Simulation summary

At the transition-state theory with Eckart tunneling on CCSD(T)//ωB97X-D3(BJ) level, the vapor-phase conversion of GeH$_4$ and SiH$_2$I$_2$ into GeH$_3$I and SiH$_3$I by exchange of ligands (remark: not checked against measurements; its basis overbinds saddles with such heavy atoms, so the barrier is probably too low) shows a log10 of the rate constant in cm³ molecule⁻¹ s⁻¹ (100 °C, high-pressure limit) of -38.9, a log10 of the rate constant in cm³ molecule⁻¹ s⁻¹ (200 °C, high-pressure limit) of -33.3, a log10 of the rate constant in cm³ molecule⁻¹ s⁻¹ (300 °C, high-pressure limit) of -29.7 and a log10 of the rate constant in cm³ molecule⁻¹ s⁻¹ (400 °C, high-pressure limit) of -27.1. According to rev-vdW-DF2 with HSE06 band edges, a manganese interstitial defect in AlGa$_3$P$_4$ (space group P$\bar{4}$3m) (ordered structure, atoms exchanged with the bulk elements) (remark: a lower state may be missing; not checked against measurements) has a formation energy with Fermi level in mid gap of 2.18 eV and a most stable charge with Fermi level in mid gap of 1 e. According to PBEsol on rescaled r2SCAN geometries, a suspended (100)-oriented film, 0.67 nm in thickness, of NbP (niobium phosphide) (space group I4$_1$md) (4 atomic planes, ordered array of 2.6 F adatoms per nm² on the upper surface, at 300 K, current flow in the [001] direction) (remark: not checked against measurements) has a ballistic conductance per width of 2.22 G₀/nm, a ballistic conductance per cross-sectional area of 0.260 ×10¹⁵ S/m², a ratio to the bulk's ballistic conductance per area of 9.67, a ratio to the bulk's conductivity (at the same constant relaxation time) of 7.99 and a ratio to the clean film's ballistic conductance (along the same crystal direction) of 0.944. At the DD-PBE0 on HSE06 geometries level, the complex formed by substitutional lithium on the gallium site and substitutional nitrogen on the oxygen site in beta-gallium oxide (space group C2/m) (charge +2, spin 1/2, on the Ga site with 4 O at a mean 1.84 Å and the O site with 3 Ga at a mean 1.87 Å, about C1 symmetry, nucleus: Ga with 6 O at 1.91 to 2.17 Å, 3.03 Å from the atom with the most spin) shows a quadrupole coupling eQVzz/h of ⁶⁹Ga of -15.9 MHz and a net spin on the atom (in its Voronoi cell) of 0.008 electrons. At the DD-PBE0 on HSE06 geometries level, a substitutional silver atom in diamond (carbon) (charge -1, spin 1, about C3v symmetry, nucleus: C with 4 C at 1.52 to 1.55 Å, 3.93 Å from the atom with the most spin, mean of 6 alike) shows an isotropic ¹³C hyperfine coupling a of 17.3 MHz, an axial ¹³C hyperfine coupling b (A∥ = a + 2b) of 1.89 MHz and a net spin on the atom (in its Voronoi cell) of 0.030 electrons. At the transition-state theory on RPBE with r2SCAN+rVV10's prefactor level, a single Ga adatom on Ir(111) (remark: the same calculation in r2SCAN+rVV10 missed its lab check on barriers; only a scale, as the barrier is under 3 kT) shows a rate per path of hopping in the easiest direction (100 °C) of 1.4e+11 s⁻¹, a rate per path of hopping in the easiest direction (250 °C) of 3.2e+11 s⁻¹ and a rate per path of hopping in the easiest direction (400 °C) of 5.1e+11 s⁻¹. At the RPBE on rescaled r2SCAN geometries level, the Mn-Mn pair (Mn on Mo's site) in Mo (space group Im-3m) (108-site supercell, 2.78 Å apart, on lattice sites 2.73 Å apart, sharing no host neighbours, parallel moments) (remark: the same calculation in r2SCAN missed its lab check on indium's pairs in Cu and Ag; the functionals find different magnetic states) shows a binding energy (positive if they attract) of 0.079 eV. At the GGA-PBEsol level, perovskite BaZrO$_3$ with 1 Zr replaced by Nb and 1 O by N in a supercell of 8 formula units (most stable arrangement identified, P4 cell fully relaxed at 0 GPa) (remark: not checked against measurements) shows a calculated band gap of 2.34 eV. According to LAK ΔSCF on r2SCAN geometries, an O atom (bonded to 2 Hf at 2.01 to 2.04 Å and 1 Ti at 2.14 Å; 3.0 Å from the defect's centre; 2.1 Å into the monoclinic HfO2(010) from the electrode's outer plane) at Al on Hf's site (3.3 Å into the monoclinic HfO2(010) from the electrode's outer plane) in a stack of m-phase HfO$_2$(010) film between TiN(001) contacts (remark: atoms' shifts narrowly missed their lab check; one small model of the interface; the stack has a lower, rebuilt form; the oxide's binding energies are probably too high) has a core-level O 1s binding energy (from the Fermi level, calibrated to one measured line) of 530.86 eV. According to GGA-PBEsol, paired Al and Li vacancies in LiAl$_3$ (space group Pm$\bar{3}$m) (remark: not checked against measurements; its lowest form is 2 × Li vacancy plus Li on Al's site) has a binding energy (positive if they attract) (2 × Li vacancy and Li on Al's site) of -0.02 eV. At the HSE level, an In-vacancy defect near the Al$_2$O$_3$–In$_{0.5}$Ga$_{0.5}$As(001) (cation-terminated) interface (6.4 Å into the In0.5Ga0.5As from interface 2, the lower cation-terminated (001) face of In0.5Ga0.5As against Al2O3, at a site bonded to 4 As) (remark: one site in one model; one charge is only metastable; the defect moves or rebonds away from this site; this method missed its lab check; includes rebonding) shows a vertical level above valence band of In0.5Ga0.5As (charge +2 to +3) of -0.35 eV, a relaxation energy after the vertical transition (charge +2 to +3) of 0.99 eV and a mass-weighted displacement ΔQ between the charge states (+3/+2) of 32.9 amu^½ Å. At the harmonic transition-state theory on RPBE//rev-vdW-DF2 level, the reaction Rh(EtCp)(CO)2* → Rh(CO)2* + (EtCp)* on Rh(111) precovered with 7.6 CO per nm² (1.57 nm² cell) (remark: only an estimate, as no saddle converged; may be too fast, as any rise to the separated fragments isn't counted) shows a log10 of the forward rate constant in s⁻¹ (200 °C) of -5.5, a log10 of the forward rate constant in s⁻¹ (300 °C) of -1.9 and a log10 of the forward rate constant in s⁻¹ (400 °C) of 0.6. According to binary-encounter-Bethe (BEB) theory on G0W0 levels//ωB97X-D3(BJ), gaseous Al(AsH3) (name: (arsine)aluminium) (remark: not checked against measurements) has an electron-impact ionization rate coefficient (Maxwellian electrons, kT = 2 eV) of 3.1e-15 m³/s, an electron-impact ionization rate coefficient (Maxwellian electrons, kT = 3 eV) of 1.2e-14 m³/s, an electron-impact ionization rate coefficient (Maxwellian electrons, kT = 5 eV) of 4e-14 m³/s and an electron-impact ionization rate coefficient (Maxwellian electrons, kT = 10 eV) of 1.3e-13 m³/s. At the LC-ωPBE-D3(BJ)/SMD//B3LYP-D4 level, the reaction H$_3$PO$_4$ + Cd(OH)(SH)(H$_2$O)$_2$ → P(O)(OH)$_2$(OCd(OH)(H$_2$O)$_2$) + H$_2$S in aqueous solution (undissociated species, c = 1 mol/L, pure H2O as implicit solvent only) (remark: checked against only a few measurements) shows a Gibbs energy of reaction at 25 °C of -16.0 kJ/mol. At the DD-r2SCAN level, the complex formed by substitutional boron on the aluminum site and a vacancy on the nitrogen sublattice in w-aluminum nitride (M$_{tot}$ = 0 μ_B at q = +3, M$_{tot}$ = 1 μ_B at q = +2) (remark: such values missed their lab check) shows a vertical emission energy if radiative (electron capture at charge +3) of 3.49 eV, a vertical photoionization energy (electron release from charge +2) of 6.21 eV, a vertical emission energy if radiative (hole capture at charge +2) of 0.44 eV and a vertical photoionization energy (hole release from charge +3) of 3.16 eV. At the r2SCAN on r2SCAN+rVV10 geometries level, an N atom (in a molecule with no bond to the surface; bonded to H and 2 C; accepting an H bond from O) of intact adsorbed HNEtMe on amorphous SiO2 with 4.1 OH per nm² (coverage 0.69 per nm²) (remark: one small patch, and a learned potential made the glass; the surface is metastable, as it has a lower form; at best metastable, as a reacted form is lower) shows a Bader charge of N (ground state) of -1.16 e, a Bader charge of N (with the core hole, counting its charge) of -1.17 e and an adsorbate's gain of Bader electrons with the core hole (which overstates the charge transfer) of 0.15. According to LAK on r2SCAN geometries, an In atom (bonded to 5 O; 3.96 Å from the defect) at an O vacancy holding one H (charge +1; as H on metal; the missing O was bonded to 2 In and 1 Ga; nearest metals In at 2.0 Å, Ga at 2.0 Å, In at 2.1 Å, Ga at 3.2 Å and Zn at 3.6 Å) in a-InGaZnO (In:Ga:Zn = 2:1:2) (remark: such values missed their lab check, which had only other elements; a learned potential made the glass; includes a lasting rearrangement of the glass; the sign means little, as η is near 1) has a quadrupole coupling C_Q of ¹¹⁵In of -148 MHz. At the r²SCAN level, one P atom captured by the Ru monovacancy in RuO$_2$ (ruthenium dioxide) (space group P4$_2$/mnm) (remark: not checked against measurements; run without spin, though r2SCAN would give the crystal moments) shows a log10 of the vacancies per host atom needed to trap half of the P (100 °C) of -74.6, a log10 of the vacancies per host atom needed to trap half of the P (400 °C) of -41.5 and a log10 of the vacancies per host atom needed to trap half of the P (800 °C) of -26.1. According to rev-vdW-DF2, an ordered monolayer of the phosphonic acid C6H2F5O3P (R-PO(OH)2 → RPO3H* + ½ H2, R = pentafluorophenyl) on bare Pt(111) (3 molecules per nm², 1 per cell) (remark: not checked against measurements) has a reaction energy per molecule (from the uncoated surface and the gas, negative if favourable) of -1.04 eV, a reaction energy per area (from the uncoated surface and the gas, negative if favourable) of -3.1 eV/nm² and a work function of the uncoated surface of 5.98 eV. According to PBEsol on HSE06 geometries, the complex formed by substitutional sulfur on the phosphorus site and a vacancy on the indium sublattice in zinc-blende indium phosphide (space group F$\bar{4}$3m) (charge 0, spin 1, about Cs symmetry, nucleus: P with 4 In at 2.56 to 2.57 Å, 4.07 Å from the atom with the most spin, mean of 2 alike) (remark: the ground state is unsure) has a net spin on the atom (in its Voronoi cell) of 0.047 electrons. According to r2SCAN+rVV10, a-Si$_3$N$_4$ with mixed NH$_2$/NH termination (restructured, HF uptake of 6.9 molecules nm⁻²) (cell area 1.16 nm²) (remark: a rebuilt layer, which a real surface needn't reach; from a provisional projection; one patch of a glass that a learned potential made; the starting surface has a lower form) has a mean ICOHP of the intact back bonds to Si before the modification (lifted surface N bonded to 2 H of the added atoms) of -7.25 eV and a mean ICOHP of the intact back bonds to Si after the modification (lifted surface N bonded to 2 H of the added atoms) of -8.80 eV. According to rev-vdW-DF2, the reaction Hf(CH3O)(MeCp)2(CH3)(NH2)* + H* → Hf(CH3O)(MeCp)2(NH2)* + CH4* on Hf/N-terminated HfN(100) (remark: this method missed its lab check; a lower path, on which other bonds change too, may exist; further bonds break past the saddle) has an activation barrier from the separately adsorbed reactants of 1.93 eV. At the RPBE level, Pd$_2$Si (palladium silicide) (space group P$\bar{6}$2m) (structure type Fe$_2$P, shear plane (01$\bar{1}$0), shear direction [0001], other σ$_{ij}$ = 0) shows a true shear stress (at 1.4% shear strain) of 1.26 GPa, a true shear stress (at 3.5% shear strain) of 3.12 GPa and a true shear stress (at 7% shear strain) of 6.07 GPa. At the r2SCAN+rVV10 level, the band of the antisymmetric deformation of CH3 bonded to C (2 modes per cell) at the reacting site after the step Si-H* + Ru(EtCp)(dmpd) → Si-Ru(EtCp)* + Hdmpd (dmpd = 2,4-dimethylpentadienyl) on H-terminated Si(100)-(2×1) (one H per dimer atom) (simulation cell of 1.2 nm²) (remark: the product may have lower forms) shows a share of the named motion in the band of 77 %. At the r2SCAN+rVV10 level, a Si dangling bond (backed by three Si, a model of the Pb1 centre) near the interface of SiO$_2$/Si(001) (0.6 Å into the Si from interface 2, total charge 0, reaction: Si-H + H2S → Si-SH + H2) (remark: one path at one site in one model; the reactants have a lower arrangement; not checked against measurements) shows an energy of the initial state relative to the neutral passivated site alone and H2S in the gas of 0.61 eV. At the rev-vdW-DF2 level, the dissociation of adsorbed SiClF$_3$ into adsorbed SiClF$_2$ and F on the Co/Si-terminated CoSi$_2$(110) surface (remark: not checked against measurements) shows a reaction energy (each species adsorbed separately) of -0.48 eV. At the r²SCAN level, a Ga atom (bonded to 4 O; to 5 O without the defect; 2.97 Å from the defect) at interstitial H (charge -1; as H on metal; nearest metals Zn at 1.7 Å, Zn at 1.7 Å, Ga at 2.6 Å, Ga at 3.0 Å and Zn at 3.6 Å) in a-InGaZnO (In:Ga:Zn = 1:3:2) (remark: such values missed their lab check; a learned potential made the glass; usually not the lowest form at this charge) shows a quadrupole coupling C_Q of ⁷¹Ga of -20.1 MHz and a field-gradient asymmetry η of 0.87. At the harmonic transition-state theory on rev-vdW-DF2 level, the reaction NiCp(NO)* → Ni(Cp)* + NO* on Ni/Si-terminated NiSi(111) precovered with 7.8 Ni per nm² (A = 1.16 nm²) (remark: this method missed its lab check on clean surfaces' barriers; may be too fast, as any rise to the separated fragments isn't counted) shows a log10 of the forward rate constant in s⁻¹ (200 °C) of 8.1, a log10 of the forward rate constant in s⁻¹ (300 °C) of 8.9, a log10 of the forward rate constant in s⁻¹ (400 °C) of 9.4 and a log10 of the reaction probability per collision from the gas (300 °C) of 0.0. According to GGA-PBEsol, randomly placed Mo atoms on W sites in WC (space group P-6m2) (2.9 per 100 lattice sites, or 6% of the W sites) has a typical distance from Mo to the nearest Mo of 5.17 Å, a typical distance from Mo to the nearest W of 2.82 Å, a typical distance from Mo to the nearest C of 2.19 Å, a typical distance from W to the nearest W of 2.83 Å, a typical distance from W to the nearest C of 2.19 Å and a typical distance from C to the nearest C of 2.82 Å. According to r2SCAN+rVV10, a surface Al atom (bonded to 4 Al, and to 2 N of the adsorbate; 0.5 Å above the adsorbate-free surface's top heavy atom) beside the adsorbed product of the step N2H4 → NH2* + NH2* (N2H4 dissociates at its N-N bond) on clean Al(111) (surface coverage 0.91 nm⁻²) (remark: the product may have lower forms) has a shortest bond length Al-Al of 2.85 Å, a longest bond length Al-Al of 2.90 Å and a bond length Al-N (to the adsorbate) of 2.00 Å. At the transition-state theory with Eckart tunneling on PW6B95-D3(BJ)//ωB97X-D3(BJ) level, the vapor-phase conversion of HfH$_2$F$_2$ and SiH$_4$ into HfH$_3$F and SiH$_3$F by exchange of ligands (remark: not checked against measurements) shows a log10 of the rate constant in cm³ molecule⁻¹ s⁻¹ (100 °C, high-pressure limit) of -26.9, a log10 of the rate constant in cm³ molecule⁻¹ s⁻¹ (200 °C, high-pressure limit) of -24.0, a log10 of the rate constant in cm³ molecule⁻¹ s⁻¹ (300 °C, high-pressure limit) of -22.1 and a log10 of the rate constant in cm³ molecule⁻¹ s⁻¹ (400 °C, high-pressure limit) of -20.7. According to HSE06 on r2SCAN geometries, an O atom (bonded to 4 In; 3.27 Å from the defect) at interstitial H (charge -1; as a hydroxyl; nearest metals Ga at 2.7 Å, Zn at 2.7 Å, In at 2.8 Å, In at 3.0 Å and In at 3.2 Å) in a-InGaZnO (In:Ga:Zn = 10:1:1) (remark: such values missed their lab check; a learned potential made the glass; it may ionize in a larger cell; metals trap two of the electrons, and in HSE06 such forms are almost never as stable as charge +1; includes a lasting rearrangement of the glass) has a quadrupole coupling C_Q of ¹⁷O of 2.67 MHz.